Simulation summary

According to RPBE//rev-vdW-DF2, the reaction Mo(C2H5)I3* → MoI3* + C2H5* on Mo(110) (remark: the barrier may be too low, as DFT didn't follow the whole path) has a forward barrier E_a,fwd, referenced to the adsorbed reactant of 0.45 eV. According to rev-vdW-DF2, the reaction Si(CH3)3* → Si(CH3)2* + CH3* on W(110) (remark: this method missed its lab check) has a forward barrier E_a,fwd, referenced to the adsorbed reactant of 0.48 eV. According to optB88-vdW//rev-vdW-DF2, the reaction N(CH3)3* → CH3N(CH2)CH3* + H* on Al-terminated RuAl(100) (remark: the same calculation in rev-vdW-DF2 missed its lab check) has a forward barrier E_a,fwd, referenced to the adsorbed reactant of 1.45 eV and a TS energy vs. gas-phase reactant of 0.41 eV. At the rev-vdW-DF2 level, the reaction Al(C2H5)2(acac)* → Al(C2H5)(acac)* + C2H5* on Al/Sc-terminated Al3Sc(111) (acac: acetylacetonate) (remark: this method missed its lab check) shows a forward barrier E_a,fwd, referenced to the adsorbed reactant of 1.09 eV and a TS energy vs. gas-phase reactant of -0.39 eV. At the optB88-vdW//rev-vdW-DF2 level, MoF4* → MoF3* + F* on the Si-terminated tetragonal MoSi2(112) surface (remark: the same calculation in rev-vdW-DF2 missed its lab check; the saddle is mainly another motion than the bond's breaking) shows a forward barrier E_a,fwd, referenced to the adsorbed reactant of 0.10 eV. According to rev-vdW-DF2, the reaction CH2C(CH2)NH* → CH2C(CH2)N* + H* on Ni-terminated δ-Ni2Si(100) (axes b < a < c) (remark: this method missed its lab check) has a forward barrier E_a,fwd, referenced to the adsorbed reactant of 1.07 eV. According to RPBE//rev-vdW-DF2, Mo(NH2)Cl3(ad) → Mo(NH)Cl3(ad) + H(ad) on β-Mo2N(001) (Mo/N-terminated) has a forward barrier E_a,fwd, referenced to the adsorbed reactant of 1.37 eV. According to r²SCAN+rVV10//rev-vdW-DF2, the elementary step CH3CH2CH2C* → CH3CH2CHC* + H* at the Co/Si-terminated (100) surface of CoSi (remark: the same calculation in rev-vdW-DF2 missed its lab check; the slab's lower magnetic state isn't used) has a forward barrier E_a,fwd, referenced to the adsorbed reactant of 0.75 eV. At the optB88-vdW//rev-vdW-DF2 level, SiH2* dissociation to SiH* + H* at the (111) surface of copper (remark: the same calculation in rev-vdW-DF2 missed its lab check) shows a forward barrier E_a,fwd, referenced to the adsorbed reactant of 0.28 eV. At the RPBE//rev-vdW-DF2 level, the transfer of the cyclopentadienyl ring from adsorbed CpAl(N(CH3)2)2 to the Al/Ni-terminated NiAl(110) surface to leave adsorbed Al(N(CH3)2)2 shows a forward barrier E_a,fwd, referenced to the adsorbed reactant of 0.73 eV and a TS energy vs. gas-phase reactant of 0.36 eV. According to RPBE//rev-vdW-DF2, the surface reaction Ru(cyclo[C(CH2CH2)CHCHCHCHCH])_ads → Ru_ads + cyclo[C(CH2CH2)CHCHCHCHCH]_ads on Ru(10-15) (remark: the barrier may be too low, as DFT didn't follow the whole path) has a forward barrier E_a,fwd, referenced to the adsorbed reactant of 1.35 eV. According to RPBE//rev-vdW-DF2, the reaction dmap* → CH3N(CH3)CHCH(CH3)O* + H* on Si-terminated NiSi2(111) (dmap: 1-dimethylamino-2-propoxide) (remark: the barrier may be too low, as DFT didn't follow the whole path) has a forward barrier E_a,fwd, referenced to the adsorbed reactant of 1.07 eV. According to optB88-vdW//rev-vdW-DF2, the elementary step CH2NCH* → CHNCH* + H* at the Al/Co-terminated (110) surface of CoAl (remark: the same calculation in rev-vdW-DF2 missed its lab check) has a forward barrier E_a,fwd, referenced to the adsorbed reactant of 0.94 eV. At the optB88-vdW//rev-vdW-DF2 level, SiClCH3(ads) → CH3(ads) + SiCl(ads) on NbSi2(10-12) with Si termination (remark: the same calculation in rev-vdW-DF2 missed its lab check; the surface itself rearranges) shows a forward barrier E_a,fwd, referenced to the adsorbed reactant of 0.92 eV. According to optB88-vdW//rev-vdW-DF2, CH2CH(O)CHC* dissociation to CHCH(O)CHC* + H* at the (111) surface of iridium (remark: the same calculation in rev-vdW-DF2 missed its lab check) has a forward barrier E_a,fwd, referenced to the adsorbed reactant of 0.86 eV. At the RPBE//rev-vdW-DF2 level, the reaction Ti(CH3NCH2)(N(CH3)2)2(Cp)* → Ti(N(CH3)2)2(Cp)* + CH3NCH2* on Al-terminated γ-TiAl(110) (remark: may include the slab's own magnetism; the program warned about an electronic state) shows a forward barrier E_a,fwd, referenced to the adsorbed reactant of 0.58 eV. At the optB88-vdW//rev-vdW-DF2 level, CH2CH(ads) → CH2(ads) + CH(ads) on Al3Ti(110) with Al termination (remark: the same calculation in rev-vdW-DF2 missed its lab check) shows a forward barrier E_a,fwd, referenced to the adsorbed reactant of 0.88 eV. At the r²SCAN+rVV10//rev-vdW-DF2 level, Ti(NH3)I2* → TiI2* + NH3* on N/Ti-terminated TiN(100) (remark: the same calculation in rev-vdW-DF2 missed its lab check; the top lies below the separated reactants or products) shows a forward barrier E_a,fwd, referenced to the adsorbed reactant of 0.06 eV. According to RPBE//rev-vdW-DF2, the reaction C2H6* → 2 CH3* on Si-terminated PtSi(011) (axes b < a < c) (remark: the reactant is unbound in this method, so this means little) has a forward barrier E_a,fwd, referenced to the adsorbed reactant of 1.88 eV. According to r²SCAN+rVV10//rev-vdW-DF2, the elementary step N(CH3)2* → CH3NCH2* + H* at the Hf/N-terminated (100) surface of HfN (remark: the same calculation in rev-vdW-DF2 missed its lab check; the program warned about an electronic state; the barrier may be too low, as DFT didn't follow the whole path) has a forward barrier E_a,fwd, referenced to the adsorbed reactant of 0.85 eV. At the RPBE//rev-vdW-DF2 level, CHCHCHCCH* decomposition to CHCHCH* + CHC* on an Si-terminated MnP-type RhSi(011) slab with axes labelled so that b < a < c shows a forward barrier E_a,fwd, referenced to the adsorbed reactant of 1.26 eV. According to RPBE//rev-vdW-DF2, the reaction Si3H8* → SiH3SiH2SiH2* + H* on Ru/Si-terminated CsCl-type RuSi(110) (remark: an adsorbate has partly split; the surface itself rearranges; it probably has a faster way to split) has a forward barrier E_a,fwd, referenced to the adsorbed reactant of 0.78 eV. At the optB88-vdW//rev-vdW-DF2 level, CH3C(CH)OH* dissociation to CH2C(CH)OH* + H* at the (111) surface of nickel (remark: the same calculation in rev-vdW-DF2 missed its lab check) shows a forward barrier E_a,fwd, referenced to the adsorbed reactant of 0.75 eV. At the optB88-vdW//rev-vdW-DF2 level, the reaction CH2CHCO* → CHCHCO* + H* on Rh(111) (remark: the same calculation in rev-vdW-DF2 missed its lab check) shows a forward barrier E_a,fwd, referenced to the adsorbed reactant of 0.65 eV.